Compound	Space group	System	Functional	Remark	Substitution energy [eV]
MoSTe	P-3m1	Se substituting for Te, 1 in 8	DFT (PBE)	doubtful: it includes the strain energy of another functional's geometry	-0.78
PdPtTe2S2	#6	point defect Cl_Te (3-fold site), site fraction 1/8	PBE+D3(BJ)	-	0.10
Mo2SeTe3	P3m1	P substituting for Te (site 3 of 3), 1 in 12	rev-vdW-DF2	-	0.36
MoVN2	#187	point defect Sn_Mo, site fraction 1/8	DFT (PBEsol)	-	4.83